When Ti segregated at the fcc Ir Σ5 (210)[001] symmetric tilt GB (substituted for Ir, areal solute concentration 6.05 atoms/nm²) is calculated with PBEsol + spin-orbit coupling + Landauer transport (remark: the same calculation in r2SCAN missed its lab check on pure metals' clean boundaries; may not be converged), the RA_doped − RA_clean is 0.688 fΩ m², the Sharvin-corrected specific resistance is 1.18 fΩ m², the R̄ is 69.8 % and the specific Landauer conductance (per unit area) is 0.5899 ×10¹⁵ S/m².
We ran r2SCAN+rVV10 on In/Cl co-substituted rutile TiO2 (1 Ti-site In and 1 O-site Cl per 8 f.u.) (minimum-energy configuration among those examined, no residual stress, sp. gr. Cm, rutile parent-cell axes (a ≤ b)) (remark: not checked against measurements; the cell is polar, so this may be a frozen ferroelectric's response; undoped rutile TiO2 comes out much too soft; includes local shifts around the defects) and found that its polarization P from ionic displacements and formal charges is 18.0 μC cm⁻².
We ran PBE0-D3(BJ)//ωB97X-D3(BJ) on the gas-phase ion-pair formation e⁻ + AlBr3(SMe2) → AlBr3⁻ + Me2S⁺ + e⁻ (remark: not checked against measurements) and found that its thermochemical threshold at 0 K is 8.14 eV.
We ran LAK on r2SCAN geometries on an O atom (bonded to 2 In and 1 Ga; 3.59 Å from the defect) at an O vacancy (charge 0; the missing O was bonded to 1 In and 2 Ga; nearest metals Ga at 1.6 Å, Ga at 1.7 Å, In at 2.2 Å, In at 3.3 Å and Ga at 3.5 Å) in amorphous In-Ga oxide (In:Ga = 1:2) (remark: such values missed their lab check; a learned potential made the glass) and found that its ¹⁷O QCC (C_Q) is 4.56 MHz.
We ran ωB97M-V/SMD//B3LYP-D4 with 12 explicit outer waters and a learned potential's vibrations on the aqueous conversion of [In(C4H4O5)(H2O)3]⁺ (octahedral, singlet, ligand bound by 1 alcohol OH and 2 carboxyl O, protonated at coordinated alcohol O) to [In(C4H4O5)(H2O)4]⁺ (capped trigonal prismatic, singlet, ligand bound by 1 alcohol OH and 2 carboxyl O, protonated at coordinated alcohol O) (balanced by liquid water; ligand, in any protonation state: L-malate) (remark: not checked against measurements; unsure by about 10 kJ/mol) and found that its standard ΔG at 25 °C is 2.0 kJ mol⁻¹.
When a surface N atom (bonded to 2 Si, and to F of the adsorbate; accepting an H bond from O; 1.4 Å below the adsorbate-free surface's top heavy atom) beside reacted F2 (split into HF (with H from the slab, with no bond to the surface) and F (on N)) on OH- and NH-covered beta-phase Si3N4(0001) (6.0 and 6.0 per nm², respectively) (surface coverage 0.67 nm⁻²) is calculated with r2SCAN on r2SCAN+rVV10 geometries (remark: the surface is metastable, as it has a lower form; other products may be lower), the Q_Bader of N (ground state) is -1.23 e.
We ran rev-vdW-DF2 on an adatom of Ti on free-standing monolayer 1T-PtSe2 (remark: the same atoms are lower as another defect; such values missed their lab check) and found that its (+1/0) donor level above the valence band is 0.03 eV, its (+1/0) donor level below the conduction band is 1.27 eV, its Fermi-level position of the +1/0 charge-state transition, with the vacuum level as zero is -5.83 eV, its (0/-1) acceptor level above the valence band is 1.92 eV, its (0/-1) acceptor level below the conduction band is -0.62 eV and its Fermi-level position of the 0/-1 charge-state transition, with the vacuum level as zero is -3.94 eV.
When the F-transfer step from adsorbed CF2CO to the Ru(0001) surface, CF2CO* → CFCO* + F* is calculated with r2SCAN+rVV10//rev-vdW-DF2 (remark: not checked against measurements), the energy change of the surface reaction, each species adsorbed on its own is -0.80 eV.
We ran optB88-vdW//rev-vdW-DF2 on the AlH(CH3)2Cl* + CoCl* → Al(CH3)2Cl* + CoHCl* step on the (110) surface of CoAl with mixed Al/Co termination (remark: this method puts whole depositions too far uphill; the program warned about an electronic state) and found that its energy change of the surface reaction, each species adsorbed on its own is -0.03 eV.
When the reaction MoCl5 → MoCl4* + Cl* at a full inhibitor layer of thiophene (bound by thiophene → C4H3S* + ½ H2; 3.9 per nm²), less one molecule per cell, on bare TiN(100) surface (1.78 nm² slab cell, gas phase at 10 Pa) is calculated with transition-state theory on rev-vdW-DF2//r2SCAN+rVV10 (remark: not checked against measurements; with estimated vibrations), the Arrhenius activation energy for reaction from the adsorbed state (400 °C) is 0.46 eV, the log k (base 10, k in s⁻¹) for the surface reaction from the adsorbed state at 400 °C is 9.8 and the lg(k_rev/s⁻¹), T = 400 °C is 8.2.
When rhombohedral Al5Mo [R-3c] is calculated with DFT-PBEsol (remark: not checked against measurements), the ρ₀λ product along a (constant mean free path approximation) is 22.5 ×10⁻¹⁶ Ω m², the product of bulk resistivity and electron mean free path for current along c, with constant mean free path is 19.6 ×10⁻¹⁶ Ω m² and the ρλ averaged over directions at constant λ is 21.4 ×10⁻¹⁶ Ω m².
We ran PBE0-D3(BJ)//ωB97X-D3(BJ) on the gas-phase dissociative electron attachment e⁻ + WO2H(OiPr) → WO2H⁻ + OiPr (remark: not checked against measurements; a ground state's spin is unsure) and found that its thermochemical threshold at 0 K is 2.97 eV.
We ran PBEsol on HSE06 geometries on O_i in sapphire (aluminum oxide) (charge +1, spin 1/2, about C1 symmetry, nucleus: O with 1 O at 1.33 Å and 3 Al at 1.90 to 2.08 Å, 1.33 Å from the atom with the most spin) and found that its ¹⁷O Fermi contact term is -8.02 MHz, its electron–nuclear dipolar coupling constant T for ¹⁷O (A∥ = A_iso + 2T) is -32.3 MHz, its quadrupolar coupling constant χ of oxygen-17 is -14.0 MHz and its spin-up minus spin-down electron count in the atom's Voronoi cell is 0.171 electrons.
We ran DFT (r2SCAN) on an O atom (bonded to 4 In; 2.89 Å from the defect) at an O vacancy holding two H (charge +2; as one H on metal and a hydroxyl; the missing O was bonded to 3 In and 1 Ga; nearest metals Ga at 1.7 Å, In at 2.3 Å, In at 2.6 Å, In at 2.9 Å and In at 3.3 Å) in amorphous In-Ga-Zn-O (In:Ga:Zn = 3:1:1) (remark: not checked against measurements; a learned potential made the glass; without the cell's charged background, about 0.2 eV higher per unit of positive charge; with the core hole its sign may differ) and found that its O 1s XPS binding energy shift (initial-state approximation) referenced to the mean of all O sites in the defect-free film is -0.13 eV and its O 1s binding energy shift in the initial-state approximation, relative to the same atom without the defect is -0.10 eV.
When an O atom (neighbours In at 2.16 Å (which has 5 O), In at 2.20 Å (5 O), In at 2.22 Å (5 O), In at 2.28 Å (6 O); 2.6 Å from the defect) at an O vacancy (charge +2; the missing O was bonded to 3 In; nearest metals In at 2.2 Å, In at 2.6 Å, In at 2.7 Å, In at 3.4 Å and In at 3.7 Å) in amorphous In2O3 is calculated with HSE06 on r2SCAN geometries (remark: such values missed their lab check; a learned potential made the glass; includes a lasting rearrangement of the glass; the sign means little, as η is near 1), the ¹⁷O QCC (C_Q) is 2.55 MHz and the quadrupolar asymmetry is 0.86.
We ran ωB97M-V//ωB97X-D3(BJ) on gaseous AlEtCl (name: chloro(ethyl)aluminium) and found that its cation relaxation energy (E_relaxed − E_neutral geometry) is -0.82 eV and its negative-ion energy change on relaxing from the neutral's geometry is -0.41 eV.